Relaxed structures from a DFT study of Mn substituting for Si at the coincidence interface of Si-terminated CoSi2(111) with Ru(0001)

They can include metastable forms and reference structures, such as a clean host or a free molecule. Learned potentials proposed many of the starting structures, and made any amorphous part.

A periodic cell (Co35MnRu52Si69, net moment 2.5 μB), relaxed in r2SCAN with the first 34 atoms held:
157
Lattice="9.3964 3.255 0 -7.5171 6.51 0 5.6379 -1.085 23.7908" pbc="T T T"
Ru 3.912 2.855 18.976
Ru 2.38 4.944 18.976
Ru 4.955 5.226 18.976
Ru 8.289 0.727 19.127
Ru 1.214 2.445 19.085
Ru 6.659 3.095 19.085
Ru 12.126 3.571 19.127
Ru 7.745 5.472 19.127
Ru 3.374 7.486 19.085
Ru 5.478 0.576 19.239
Ru -0.377 4.727 19.239
Ru 6.146 7.722 19.239
Ru 9.387 3.257 19.702
Si 7.393 1.989 21.032
Si 11.482 2.164 21.032
Si -1.889 5.427 21.043
Si 9.285 5.617 21.032
Si 3.792 1.95 21.06
Si 1.656 5.5 21.06
Si 5.798 5.575 21.06
Co 3.749 4.342 21.362
Co 9.461 1.158 21.522
Co 7.531 4.242 21.522
Co 11.167 4.371 21.522
Co 5.596 1.034 21.928
Co -0.04 4.396 21.928
Co 5.69 7.596 21.928
Si 1.897 3.27 22.482
Si 5.603 3.274 22.482
Si 9.387 3.257 22.494
Si 3.747 6.482 22.482
Si 7.528 0.05 22.628
Si 13.093 3.25 22.628
Si 7.539 6.47 22.628
Si -1.889 5.428 0.127
Si 3.77 2.185 0.173
Si 1.869 5.404 0.174
Si 5.607 5.439 0.174
Si -0.013 2.173 0.366
Si -5.647 5.43 0.367
Si -0.009 8.681 0.366
Co -3.724 4.33 0.977
Co 3.748 4.341 0.963
Co -0.024 4.387 0.977
Co -1.922 7.563 0.977
Co 1.91 1.112 1.079
Co 7.464 4.364 1.079
Co 1.87 7.549 1.078
Si 5.596 3.233 1.788
Si -1.875 3.281 1.821
Si 1.863 3.295 1.787
Si 9.385 3.256 1.819
Si -3.755 6.485 1.82
Si -0.04 6.512 1.821
Si 3.783 6.495 1.788
Si -3.766 4.342 3.313
Si -0.01 4.346 3.313
Si 3.749 4.342 3.292
Si -1.892 7.597 3.313
Si 1.878 1.087 3.364
Si 7.504 4.352 3.364
Si 1.864 7.59 3.363
Co -1.893 3.271 4.119
Co 1.88 3.265 4.08
Co 5.616 3.262 4.082
Co 9.386 3.257 4.101
Co -3.756 6.508 4.117
Co -0.021 6.502 4.118
Co 3.75 6.497 4.08
Si -0.005 2.18 4.835
Si 7.496 2.17 4.835
Si 3.753 8.671 4.835
Si 3.753 2.173 4.885
Si -1.891 5.426 4.907
Si 1.867 5.42 4.885
Si 5.623 5.429 4.885
Si -1.925 3.277 6.412
Si 1.9 3.253 6.374
Si 5.616 3.289 6.376
Si 9.387 3.258 6.381
Si -3.736 6.536 6.41
Si -0.007 6.473 6.411
Si 3.73 6.489 6.375
Co 7.467 2.149 7.121
Co -0.01 2.218 7.122
Co 3.787 8.659 7.122
Co 3.787 2.208 7.223
Co -1.89 5.428 7.237
Co 1.88 5.374 7.222
Co 5.578 5.444 7.224
Si 1.873 1.089 7.818
Si 7.503 4.343 7.817
Si 1.868 7.59 7.818
Si 5.61 1.074 8.032
Si -0.014 4.363 8.031
Si 5.646 7.589 8.032
Si 3.748 4.342 8.072
Si 7.496 2.129 9.375
Si -0.045 2.203 9.375
Si 3.79 8.696 9.375
Si 3.766 2.211 9.512
Si -1.891 5.428 9.497
Si 1.892 5.394 9.51
Si 5.584 5.426 9.513
Co 1.841 1.111 10.044
Co 7.499 4.307 10.043
Co 1.901 7.611 10.044
Co 5.557 1.012 10.47
Co -0.042 4.44 10.47
Co 5.726 7.575 10.472
Co 3.747 4.344 10.633
Si 1.701 3.119 10.927
Si 5.828 3.182 10.926
Mn 9.385 3.259 10.907
Si 3.709 6.727 10.927
Si 3.535 0.011 10.96
Si 7.603 6.324 10.961
Si 0.103 6.69 10.96
Ru -1.891 5.429 12.298
Ru 1.369 0.976 12.764
Ru 7.849 3.969 12.762
Ru 2.023 8.084 12.763
Ru 4.12 1.197 12.913
Ru 6.729 1.453 12.858
Ru -0.244 3.206 12.858
Ru 0.837 5.59 12.913
Ru 6.285 6.239 12.915
Ru 4.759 8.368 12.859
Ru 2.541 3.453 13.016
Ru 5.122 3.743 13.016
Ru 3.581 5.832 13.017
Ru 2.741 0.243 14.918
Ru 1.117 2.446 14.944
Ru 6.706 3.009 14.942
Ru 9.386 3.256 14.884
Ru 7.802 5.517 14.918
Ru 0.704 7.263 14.918
Ru 3.425 7.57 14.944
Ru 5.511 0.455 14.955
Ru 3.922 2.702 15.028
Ru -0.496 4.76 14.958
Ru 2.244 5.01 15.029
Ru 5.081 5.311 15.03
Ru 6.234 7.812 14.956
Ru 9.507 1.718 17.043
Ru 2.414 3.374 16.966
Ru 5.254 3.671 16.966
Ru 7.99 3.921 17.041
Ru 10.658 4.132 17.044
Ru 3.576 5.983 16.967
Ru 4.074 1.118 17.055
Ru 6.793 1.423 17.081
Ru -0.305 3.165 17.082
Ru -1.89 5.428 17.125
Ru 0.793 5.673 17.055
Ru 6.376 6.238 17.054
Ru 4.754 8.442 17.082

A periodic cell (Co35MnRu52Si69, net moment 3.3 μB), relaxed in r2SCAN with the first 34 atoms held:
157
Lattice="9.3964 3.255 0 -7.5171 6.51 0 5.6379 -1.085 23.7908" pbc="T T T"
Ru 3.912 2.855 18.976
Ru 2.38 4.944 18.976
Ru 4.955 5.226 18.976
Ru 8.289 0.727 19.127
Ru 1.214 2.445 19.085
Ru 6.659 3.095 19.085
Ru 12.126 3.571 19.127
Ru 7.745 5.472 19.127
Ru 3.374 7.486 19.085
Ru 5.478 0.576 19.239
Ru -0.377 4.727 19.239
Ru 6.146 7.722 19.239
Ru 9.387 3.257 19.702
Si 7.393 1.989 21.032
Si 11.482 2.164 21.032
Si -1.889 5.427 21.043
Si 9.285 5.617 21.032
Si 3.792 1.95 21.06
Si 1.656 5.5 21.06
Si 5.798 5.575 21.06
Co 3.749 4.342 21.362
Co 9.461 1.158 21.522
Co 7.531 4.242 21.522
Co 11.167 4.371 21.522
Co 5.596 1.034 21.928
Co -0.04 4.396 21.928
Co 5.69 7.596 21.928
Si 1.897 3.27 22.482
Si 5.603 3.274 22.482
Si 9.387 3.257 22.494
Si 3.747 6.482 22.482
Si 7.528 0.05 22.628
Si 13.093 3.25 22.628
Si 7.539 6.47 22.628
Si -1.886 5.431 0.128
Si 3.774 2.188 0.174
Si 1.873 5.407 0.175
Si 5.611 5.443 0.175
Si -0.008 2.178 0.368
Si -5.642 5.435 0.367
Si -0.003 8.685 0.367
Co -3.719 4.334 0.978
Co 3.752 4.345 0.965
Co -0.019 4.392 0.979
Co -1.916 7.567 0.978
Co 1.915 1.117 1.082
Co 7.469 4.368 1.081
Co 1.876 7.553 1.08
Si 5.601 3.236 1.788
Si -1.869 3.285 1.823
Si 1.868 3.3 1.792
Si 9.391 3.26 1.821
Si -3.749 6.49 1.82
Si -0.033 6.516 1.823
Si 3.789 6.5 1.79
Si -3.754 4.353 3.316
Si 0 4.354 3.317
Si 3.76 4.352 3.296
Si -1.881 7.605 3.315
Si 1.889 1.099 3.369
Si 7.518 4.362 3.368
Si 1.876 7.602 3.366
Co -1.881 3.279 4.12
Co 1.889 3.275 4.086
Co 5.63 3.271 4.08
Co 9.4 3.269 4.104
Co -3.745 6.521 4.119
Co -0.008 6.512 4.12
Co 3.763 6.511 4.081
Si 7.51 2.18 4.839
Si 3.766 8.683 4.843
Si 0.006 2.192 4.855
Si 3.766 2.188 4.889
Si -1.878 5.435 4.905
Si 1.883 5.432 4.887
Si 5.634 5.437 4.885
Si -1.901 3.278 6.415
Si 1.915 3.264 6.386
Si 5.64 3.299 6.377
Si 9.407 3.271 6.387
Si 0.006 6.486 6.417
Si 3.753 6.512 6.378
Si -3.723 6.557 6.413
Co 0.012 2.22 7.14
Co 7.491 2.165 7.126
Co 3.81 8.687 7.135
Co 3.809 2.223 7.224
Co -1.881 5.436 7.23
Co 1.9 5.4 7.218
Co 5.596 5.448 7.217
Si 1.891 7.611 7.825
Si 1.893 1.117 7.887
Si 7.525 4.363 7.869
Si 5.634 1.081 8.02
Si 0.01 4.384 8.047
Si 5.664 7.589 8.024
Si 3.759 4.358 8.066
Si 7.497 2.138 9.369
Si 3.844 8.712 9.379
Mn -0.003 2.226 9.467
Si 3.807 2.219 9.508
Si -1.875 5.434 9.489
Si 5.606 5.416 9.501
Si 1.914 5.456 9.504
Co 1.933 7.693 10.041
Co 1.923 1.103 10.137
Co 7.503 4.285 10.103
Co 5.598 1.008 10.47
Co -0.014 4.531 10.491
Co 5.73 7.558 10.461
Co 3.773 4.365 10.634
Si 1.744 3.195 10.91
Si 5.835 3.169 10.948
Si 9.407 3.27 10.941
Si 7.609 6.376 10.942
Si 3.704 6.75 10.94
Si 3.616 -0.031 10.956
Si 0.172 6.75 10.993
Ru -1.896 5.43 12.312
Ru 2.008 8.105 12.741
Ru 1.332 0.955 12.773
Ru -0.251 3.205 12.844
Ru 7.871 3.941 12.761
Ru 4.103 1.196 12.899
Ru 6.715 1.449 12.873
Ru 0.841 5.574 12.922
Ru 6.287 6.229 12.9
Ru 4.766 8.362 12.865
Ru 2.536 3.455 13.023
Ru 5.11 3.738 13.024
Ru 3.582 5.825 13.019
Ru 2.735 0.241 14.908
Ru 5.5 0.451 14.949
Ru 1.112 2.448 14.943
Ru 6.702 3.008 14.941
Ru 9.381 3.25 14.876
Ru 7.8 5.516 14.911
Ru 0.699 7.256 14.919
Ru 3.42 7.564 14.937
Ru 6.234 7.802 14.947
Ru 3.919 2.695 15.032
Ru -0.499 4.752 14.953
Ru 2.244 5.008 15.033
Ru 5.082 5.311 15.029
Ru 9.505 1.716 17.039
Ru 2.413 3.37 16.968
Ru 5.252 3.671 16.966
Ru 7.99 3.921 17.04
Ru 10.654 4.129 17.043
Ru 3.576 5.985 16.968
Ru 4.071 1.113 17.055
Ru 6.79 1.421 17.078
Ru -0.306 3.164 17.079
Ru -1.892 5.426 17.122
Ru 0.791 5.671 17.055
Ru 6.377 6.235 17.054
Ru 4.752 8.438 17.078

A periodic cell (Co35MnRu52Si69, net moment 4.4 μB), relaxed in r2SCAN with the first 34 atoms held:
157
Lattice="9.3964 3.255 0 -7.5171 6.51 0 5.6379 -1.085 23.7908" pbc="T T T"
Ru 3.912 2.855 18.976
Ru 2.38 4.944 18.976
Ru 4.955 5.226 18.976
Ru 8.289 0.727 19.127
Ru 1.214 2.445 19.085
Ru 6.659 3.095 19.085
Ru 12.126 3.571 19.127
Ru 7.745 5.472 19.127
Ru 3.374 7.486 19.085
Ru 5.478 0.576 19.239
Ru -0.377 4.727 19.239
Ru 6.146 7.722 19.239
Ru 9.387 3.257 19.702
Si 7.393 1.989 21.032
Si 11.482 2.164 21.032
Si -1.889 5.427 21.043
Si 9.285 5.617 21.032
Si 3.792 1.95 21.06
Si 1.656 5.5 21.06
Si 5.798 5.575 21.06
Co 3.749 4.342 21.362
Co 9.461 1.158 21.522
Co 7.531 4.242 21.522
Co 11.167 4.371 21.522
Co 5.596 1.034 21.928
Co -0.04 4.396 21.928
Co 5.69 7.596 21.928
Si 1.897 3.27 22.482
Si 5.603 3.274 22.482
Si 9.387 3.257 22.494
Si 3.747 6.482 22.482
Si 7.528 0.05 22.628
Si 13.093 3.25 22.628
Si 7.539 6.47 22.628
Si -1.889 5.428 0.126
Si 3.77 2.186 0.172
Si 1.871 5.404 0.174
Si 5.607 5.439 0.173
Si -0.013 2.174 0.364
Si -5.646 5.432 0.365
Si -0.007 8.681 0.364
Co -3.724 4.331 0.973
Co 3.749 4.341 0.963
Co -0.024 4.387 0.974
Co -1.921 7.564 0.974
Co 1.909 1.115 1.077
Co 7.464 4.363 1.077
Co 1.873 7.55 1.076
Si 5.596 3.233 1.788
Si -1.876 3.28 1.812
Si 1.864 3.296 1.786
Si 9.386 3.256 1.815
Si -3.756 6.486 1.81
Si -0.038 6.513 1.812
Si 3.784 6.495 1.786
Si -3.764 4.343 3.308
Si -0.012 4.349 3.308
Si 3.749 4.344 3.293
Si -1.893 7.595 3.308
Si 1.875 1.093 3.36
Si 7.502 4.348 3.36
Si 1.87 7.593 3.36
Co -1.892 3.265 4.103
Co 1.875 3.27 4.079
Co 5.615 3.257 4.081
Co 9.386 3.258 4.096
Co -3.762 6.512 4.102
Co -0.015 6.508 4.103
Co 3.756 6.501 4.079
Si -0.007 2.179 4.834
Si 7.499 2.171 4.833
Si 3.752 8.674 4.832
Si 3.747 2.174 4.878
Si -1.89 5.428 4.879
Si 1.871 5.427 4.878
Si 5.626 5.424 4.878
Si -1.921 3.268 6.396
Si 1.891 3.264 6.377
Si 5.611 3.279 6.379
Si 9.386 3.26 6.379
Si -3.747 6.539 6.395
Si -0.001 6.484 6.395
Si 3.74 6.493 6.377
Co -0.006 2.217 7.122
Co 7.465 2.157 7.12
Co 3.784 8.658 7.119
Co 3.771 2.21 7.21
Co -1.89 5.429 7.177
Co 1.888 5.39 7.209
Co 5.585 5.432 7.211
Si 1.871 1.083 7.839
Si 7.508 4.347 7.839
Si 1.863 7.597 7.837
Si 5.602 1.069 8.029
Si -0.015 4.374 8.028
Si 5.655 7.586 8.029
Si 3.747 4.343 8.063
Si 7.465 2.148 9.369
Si -0.016 2.223 9.369
Si 3.791 8.664 9.367
Si 3.743 2.214 9.497
Mn -1.891 5.428 9.538
Si 1.904 5.415 9.494
Si 5.593 5.407 9.496
Co 1.825 1.055 10.068
Co 7.555 4.325 10.069
Co 1.859 7.655 10.066
Co 5.543 1.119 10.477
Co 0.058 4.401 10.477
Co 5.64 7.511 10.478
Co 3.746 4.345 10.633
Si 3.584 -0.024 10.935
Si 1.737 3.061 10.945
Si 5.86 3.244 10.943
Si 7.609 6.389 10.935
Si 0.049 6.667 10.936
Si 3.638 6.726 10.945
Si 9.383 3.258 10.954
Ru -1.891 5.43 12.233
Ru 1.345 0.96 12.761
Ru 7.876 3.956 12.761
Ru 2.017 8.112 12.76
Ru 4.114 1.187 12.908
Ru 6.727 1.44 12.872
Ru -0.257 3.214 12.872
Ru 0.831 5.599 12.909
Ru 6.296 6.239 12.91
Ru 4.771 8.373 12.872
Ru 2.541 3.458 13.028
Ru 5.116 3.742 13.027
Ru 3.584 5.829 13.027
Ru 2.741 0.243 14.924
Ru 1.117 2.448 14.944
Ru 6.703 3.008 14.943
Ru 9.385 3.256 14.876
Ru 7.801 5.519 14.925
Ru 0.703 7.261 14.924
Ru 3.424 7.568 14.942
Ru 5.507 0.457 14.963
Ru 3.92 2.695 15.029
Ru -0.494 4.761 14.965
Ru 2.239 5.016 15.031
Ru 5.087 5.312 15.03
Ru 6.233 7.808 14.963
Ru 9.506 1.72 17.043
Ru 2.414 3.375 16.966
Ru 5.252 3.671 16.966
Ru 7.992 3.921 17.041
Ru 10.656 4.13 17.044
Ru 3.577 5.983 16.967
Ru 4.071 1.116 17.057
Ru 6.793 1.424 17.08
Ru -0.304 3.165 17.081
Ru -1.89 5.428 17.122
Ru 0.793 5.675 17.057
Ru 6.378 6.236 17.056
Ru 4.753 8.441 17.081

A slab (Co35MnRu52Si69, net moment 2.3 μB), relaxed in r2SCAN with the first 34 atoms held:
157
Lattice="9.3964 3.255 0 -7.5171 6.51 0 0 0 34.78" pbc="T T F"
Ru 3.912 2.855 12.574
Ru 2.38 4.944 12.574
Ru 4.955 5.226 12.574
Ru -1.651 2.217 12.725
Ru 1.214 2.445 12.683
Ru 6.659 3.095 12.683
Ru -4.788 6.826 12.725
Ru 0.772 7.237 12.725
Ru 3.374 7.486 12.683
Ru -3.25 4.467 12.837
Ru -0.377 4.727 12.837
Ru -2.039 7.086 12.837
Ru 9.387 3.257 13.3
Si -0.111 2.362 14.631
Si -5.432 5.419 14.631
Si -1.889 5.427 14.641
Si -0.124 8.499 14.631
Si 3.792 1.951 14.658
Si 1.656 5.5 14.658
Si 5.798 5.575 14.658
Co 3.749 4.342 14.96
Co 1.771 1.116 15.12
Co 7.531 4.242 15.12
Co 1.944 7.668 15.12
Co -3.706 4.341 15.526
Co -0.04 4.396 15.526
Co -1.921 7.544 15.526
Si 1.897 3.27 16.08
Si 5.603 3.274 16.08
Si 9.387 3.257 16.092
Si 3.747 6.482 16.08
Si -1.857 3.215 16.226
Si -3.821 6.505 16.226
Si 0.011 6.56 16.226
Ru 1.298 0.908 6.505
Ru -3.039 2.942 6.517
Ru -0.306 3.17 6.52
Ru 2.449 3.412 6.503
Ru 5.206 3.676 6.503
Ru 7.95 3.931 6.504
Ru -4.631 5.183 6.52
Ru -1.886 5.424 6.523
Ru 0.841 5.671 6.517
Ru 3.6 5.933 6.504
Ru -3.463 7.665 6.517
Ru -0.722 7.922 6.518
Ru 2.006 8.181 6.504
Ru -1.592 2.255 8.539
Ru 1.123 2.482 8.517
Ru 3.912 2.736 8.513
Ru 6.674 2.993 8.517
Ru 9.388 3.256 8.533
Ru 2.28 5.003 8.514
Ru 5.059 5.282 8.514
Ru -4.779 6.754 8.539
Ru 0.709 7.266 8.539
Ru 3.455 7.546 8.518
Ru -3.184 4.534 8.562
Ru -0.466 4.75 8.562
Ru -2.012 6.995 8.561
Ru 2.43 3.393 10.542
Ru 5.231 3.674 10.542
Ru 3.588 5.96 10.542
Ru -3.04 2.961 10.634
Ru 0.824 5.664 10.634
Ru -3.448 7.659 10.634
Ru 1.266 0.893 10.66
Ru -0.296 3.168 10.681
Ru 7.978 3.916 10.661
Ru -4.642 5.178 10.681
Ru -1.888 5.429 10.723
Ru -0.728 7.937 10.682
Ru 2.003 8.217 10.66
Si 3.748 4.343 17.513
Si 1.848 1.096 17.563
Si 7.512 4.318 17.561
Si 1.89 7.61 17.564
Si -3.769 4.333 17.753
Si -0.011 4.348 17.753
Si -1.891 7.596 17.754
Co 1.911 3.245 18.36
Co 5.62 3.306 18.361
Co 9.387 3.255 18.364
Co 3.712 6.476 18.371
Co -1.884 3.21 18.475
Co -3.811 6.524 18.468
Co 0.027 6.54 18.477
Si 0.026 2.157 19.186
Si 3.765 2.194 19.179
Si -5.678 5.399 19.19
Si -1.892 5.425 19.218
Si 1.877 5.398 19.211
Si 5.601 5.429 19.209
Si -0.017 8.72 19.189
Si 1.879 3.252 20.691
Si 5.633 3.26 20.691
Si 9.385 3.251 20.696
Si -3.774 6.501 20.749
Si 3.741 6.505 20.707
Si -1.887 3.249 20.765
Si -0.002 6.506 20.763
Co 0.012 2.161 21.487
Co 3.758 2.172 21.452
Co -5.661 5.417 21.496
Co -1.892 5.429 21.512
Co 1.877 5.41 21.514
Co 5.615 5.417 21.504
Co -0.012 8.686 21.495
Si 7.515 4.345 22.246
Si 1.873 1.074 22.261
Si -3.776 4.329 22.253
Si -0.012 4.333 22.255
Si 3.749 4.337 22.271
Si -1.882 7.595 22.266
Si 1.863 7.588 22.262
Si 3.754 2.164 23.666
Si 0.017 2.17 23.788
Si -5.663 5.423 23.795
Si -1.901 5.431 23.801
Si 1.887 5.425 23.806
Si 5.625 5.399 23.798
Si -0.004 8.66 23.796
Co 1.934 1.106 24.599
Co -3.788 4.29 24.556
Co 3.749 4.266 24.608
Co 7.56 4.342 24.551
Co -0.034 4.369 24.559
Co -1.938 7.624 24.603
Co 1.869 7.587 24.582
Si -1.887 3.248 25.326
Si 1.768 3.305 25.279
Si 5.74 3.308 25.275
Si -3.764 6.38 25.278
Si -7.502 6.506 25.352
Si -0.021 6.518 25.362
Si 3.742 6.482 25.357
Mn 3.754 2.161 26.168
Si 1.777 1.017 26.931
Si 0.015 4.323 26.879
Si 7.493 4.318 26.876
Si -3.769 4.355 26.878
Si 3.747 4.444 26.939
Si -1.786 7.534 26.935
Si 1.871 7.586 26.887
Co 5.587 3.228 27.55
Co -1.886 3.246 27.604
Co 1.913 3.215 27.556
Co -3.759 6.55 27.553
Co 0.015 6.481 27.682
Co 3.756 6.531 27.675
Co 1.844 9.747 27.671
Si -0.035 2.189 28.252
Si -5.628 5.414 28.292
Si -1.896 5.378 28.256
Si 1.859 5.403 28.298
Si 5.668 5.428 28.251
Si -0.012 8.69 28.295

A slab (Co35MnRu52Si69, net moment 2.7 μB), relaxed in r2SCAN with the first 34 atoms held:
157
Lattice="9.3964 3.255 0 -7.5171 6.51 0 0 0 34.78" pbc="T T F"
Ru 3.912 2.855 12.574
Ru 2.38 4.944 12.574
Ru 4.955 5.226 12.574
Ru -1.651 2.217 12.725
Ru 1.214 2.445 12.683
Ru 6.659 3.095 12.683
Ru -4.788 6.826 12.725
Ru 0.772 7.237 12.725
Ru 3.374 7.486 12.683
Ru -3.25 4.467 12.837
Ru -0.377 4.727 12.837
Ru -2.039 7.086 12.837
Ru 9.387 3.257 13.3
Si -0.111 2.362 14.631
Si -5.432 5.419 14.631
Si -1.889 5.427 14.641
Si -0.124 8.499 14.631
Si 3.792 1.951 14.658
Si 1.656 5.5 14.658
Si 5.798 5.575 14.658
Co 3.749 4.342 14.96
Co 1.771 1.116 15.12
Co 7.531 4.242 15.12
Co 1.944 7.668 15.12
Co -3.706 4.341 15.526
Co -0.04 4.396 15.526
Co -1.921 7.544 15.526
Si 1.897 3.27 16.08
Si 5.603 3.274 16.08
Si 9.387 3.257 16.092
Si 3.747 6.482 16.08
Si -1.857 3.215 16.226
Si -3.821 6.505 16.226
Si 0.011 6.56 16.226
Ru 1.298 0.908 6.505
Ru -3.039 2.942 6.517
Ru -0.306 3.17 6.52
Ru 2.448 3.412 6.504
Ru 5.206 3.676 6.503
Ru 7.95 3.931 6.504
Ru -4.631 5.182 6.52
Ru -1.886 5.425 6.523
Ru 0.841 5.671 6.517
Ru 3.6 5.933 6.504
Ru -3.463 7.665 6.517
Ru -0.722 7.922 6.518
Ru 2.006 8.181 6.504
Ru -1.592 2.255 8.539
Ru 1.123 2.482 8.517
Ru 3.912 2.736 8.514
Ru 6.674 2.993 8.517
Ru 9.387 3.256 8.533
Ru 2.28 5.003 8.514
Ru 5.059 5.282 8.514
Ru -4.779 6.754 8.539
Ru 0.709 7.266 8.539
Ru 3.455 7.546 8.518
Ru -3.184 4.534 8.562
Ru -0.466 4.749 8.562
Ru -2.012 6.995 8.561
Ru 2.429 3.394 10.542
Ru 5.231 3.674 10.542
Ru 3.588 5.96 10.542
Ru -3.04 2.961 10.634
Ru 0.824 5.664 10.634
Ru -3.448 7.659 10.634
Ru 1.266 0.893 10.66
Ru -0.296 3.168 10.681
Ru 7.978 3.916 10.661
Ru -4.642 5.178 10.681
Ru -1.888 5.429 10.723
Ru -0.728 7.937 10.682
Ru 2.004 8.217 10.66
Si 3.752 4.34 17.514
Si 1.85 1.096 17.573
Si 7.51 4.319 17.562
Si 1.893 7.609 17.554
Si -0.008 4.339 17.747
Si -1.895 7.6 17.747
Si -3.77 4.334 17.751
Co 1.915 3.251 18.377
Co 5.62 3.3 18.383
Co 0.027 6.537 18.441
Co 3.711 6.475 18.38
Co 1.864 9.759 18.367
Co -1.882 3.211 18.482
Co -3.801 6.526 18.479
Si 0.029 2.148 19.182
Si 3.76 2.192 19.206
Si -5.673 5.406 19.181
Si -1.892 5.42 19.225
Si 1.882 5.401 19.218
Si 5.602 5.431 19.196
Si -0.015 8.718 19.197
Si -0.002 6.515 20.631
Si 1.873 3.261 20.706
Si 5.643 3.267 20.709
Si 3.738 6.49 20.708
Si 1.866 9.75 20.695
Si -1.896 3.262 20.761
Si -3.754 6.512 20.76
Co -0.006 2.13 21.481
Co 3.736 2.203 21.505
Co -5.621 5.424 21.482
Co 5.621 5.429 21.493
Co -0.012 8.622 21.54
Co 1.813 5.449 21.557
Co -1.825 5.457 21.558
Si 1.876 1.079 22.247
Si -0.004 4.21 22.223
Si 7.505 4.329 22.247
Si -1.984 7.66 22.226
Si 1.968 7.652 22.215
Si -3.756 4.345 22.257
Si 3.739 4.355 22.258
Mn -0.006 6.504 23.11
Si 3.8 2.128 23.831
Si 0.008 2.217 23.817
Si -5.7 5.4 23.815
Si 5.629 5.422 23.795
Si 1.985 5.349 23.881
Si -2.004 5.359 23.88
Si -0.001 8.812 23.867
Co 1.876 1.077 24.545
Co -3.832 4.319 24.566
Co 3.801 4.287 24.57
Co -0.007 4.439 24.56
Co 7.528 4.403 24.561
Co -1.787 7.538 24.565
Co 1.78 7.537 24.556
Si 0.004 0.012 25.324
Si 1.884 3.229 25.33
Si -1.901 3.268 25.346
Si 5.659 3.254 25.345
Si -3.781 6.504 25.335
Si 3.744 6.483 25.345
Si -0.005 4.238 26.824
Si -1.966 7.632 26.826
Si 1.951 7.636 26.821
Si 1.875 1.077 26.863
Si -3.787 4.316 26.866
Si 3.78 4.321 26.87
Si 7.509 4.361 26.862
Co -0.007 6.5 26.863
Co 5.641 3.236 27.639
Co -1.879 3.258 27.641
Co 1.871 3.251 27.619
Co -3.758 6.505 27.626
Co 3.735 6.504 27.639
Co 1.871 9.755 27.614
Si 1.793 5.459 28.045
Si -0.002 8.589 28.046
Si -1.814 5.463 28.051
Si 0.003 2.162 28.291
Si 3.744 2.159 28.295
Si -5.65 5.431 28.29
Si 5.627 5.422 28.301
